Simulation summary

Compound	Space group	Case	Functional	Calculated energy gap Eg of the framework with all Li atoms removed [eV]
LiCdVF6	P-31c	element: Li	r²SCAN+U	1.37
Mn2LiAsO6	R3, no. 146	element: Li	r²SCAN+U	1.11
breathing pyrochlore Cr4GaLiO8	-	element: Li	r²SCAN+U	0.14
V5Li2O12	P1, no. 1	element: Li	r²SCAN+U	0.70
lithium iron(III) pyrophosphate	C2, no. 5	element: Li	r²SCAN+U	0.23
MnCoLiO4	Imma, no. 74	element: Li	r²SCAN+U	1.61
Cr4AlLiO8	F-43m, no. 216	element: Li	r²SCAN+U	0.12